- Ti2Sn2SSe7 (P3m1, #156), neutral V_Sn defect (site 1 of 2), 36-atom host supercell, chemical potentials taken from the elemental phases: OFR2 (remark: doubtful: it includes the strain energy of another functional's geometry) formation energy 4.3 eV
- Ti2NbMoC4 (R-3m, #166), (11-20) face, 7.7 Å slab: r2SCAN+SOC (remark: doubtful: it includes the strain energy of another functional's geometry) specific surface energy 3.3 J m-2
- Sc2S3 (Fddd, #70), (010) face, 5.1 Å slab: vdW-DF3-opt1 (remark: doubtful: it includes the strain energy of another functional's geometry) specific surface energy 0.7 J m-2
- TaSn2S2Se4 (C2/m, #12), 2D sheet, 2 layers thick: HSE06+D3(BJ) density of states N(E) averaged over approximately EF ± 0.2 eV 0.105 states/eV per atom
- MnNiSn4 (I422, #97): revTPSS magnetization M 0.4 μ_B/atom
- Hf5ZrCO2 (Cm, #8): LAK calculated Eg 0.0 eV
- Pd6AuSb2 (C2/m, #12), (010) face, 6.2 Å slab: r2SCAN meta-GGA mean nearest-neighbour (NN) spacing 2.717 angstrom, slab thickness d between the centres of the outermost atoms 4.559 angstrom, smallest interatomic separation 2.691 angstrom
- Pd2Sn3 (P63/mmc), (0001) surface, 6.5 Å film: r2SCAN+SOC (remark: doubtful) WF 4.0 eV
- CaNi4AsP2 (P4/mmm, #123): PBEsol+DMFT maximum dynamically screened moment of a d shell in the paramagnetic state 0.077 μ_B, largest equal-time local magnetic moment of any d shell 0.979 μ_B
- CoIn8 (P-62m, #189), (10-10) face, 20.2 Å slab: HISS (remark: doubtful: it includes the strain energy of another functional's geometry) specific surface energy 0.5 J m-2
- Li2HfCl6 (R-3, #148): HSE06+D3 V/N 23 A^3/atom
- Pb3SnS3Se (Cm, #8), neutral Pb_Sn defect (next to 6 S), 48-atom host supercell, chemical potentials taken from the elemental phases: HSE06 hybrid DFT (remark: doubtful: it includes the strain energy of another functional's geometry) formation energy -0.4 eV
- WMo11 (Immm), neutral W-on-Mo antisite (site 2 of 5), 24-atom cell, Mo-rich: mBEEF (remark: doubtful: it includes the strain energy of another functional's geometry) formation energy 0.0 eV
- Zr4Ag (I4/m, #87), (101) face, 7.1 Å slab: GGA-PBEsol mean nearest-neighbour (NN) spacing 2.808 angstrom, slab thickness d between the centres of the outermost atoms 5.584 angstrom, smallest interatomic separation 2.793 angstrom
- Sn7SiC4Ge4 (Cm, #8): r2SCAN meta-GGA V/N 21 A^3/atom
- Mg2Zn3S4Se (I-4m2, #119), (100) face, 7.8 Å slab: r2SCAN+D3(BJ) ionisation energy 6.3 eV
- BeCd3S2Te2 (R3m, #160), (11-20) face, 10.5 Å slab: r2SCAN meta-GGA calculated Eg 1.7 eV
- CoPtNi6 (P-6m2, #187): HISS (remark: doubtful: the cells may be in different spin or electronic states, so their differences needn't come from the stated change) density of states N(E) averaged over approximately EF ± 0.4 eV 0.301 states/eV per atom, spin polarisation near the Fermi level -31.02 %, max. atomic spin moment ms 2.325 μ_B
- chalcopyrite ZnSnP2 (I-42d, #122): DD-r2SCANH calculated max. energy gap near EF 1.650 eV, calculated energy gap between occupied and unoccupied states 1.650 eV; vs lab value: band gap = 1.45 eV (chalcopyrite, 300 K, direct, undoped)
- MgCdZn3Te5 (Imm2, #44), (010) face, 8.8 Å slab: WC ionisation energy 5.3 eV
- Ag4Al3 (I4/mmm), (001) surface, 13.9 Å film: r2SCAN meta-GGA WF 4.7 eV
- La8P3Se5 (R-3m, #166), neutral V_Se defect (site 1 of 3), cell size N_atoms = 32: DFT-LDA density of states N(E) averaged over approximately EF ± 0.4 eV 0.448 states/eV per atom
- ZrPd14Sn (P4/mmm, #123): GGA-PBEsol density of states N(E) averaged over approximately EF ± 0.4 eV 1.006 states/eV per atom
- wurtzite-stannite Cu2ZnGeS4, Pt_Cu defect, on 1 of 8 sublattice sites: GGA-PBEsol energy of substitution 1.6 eV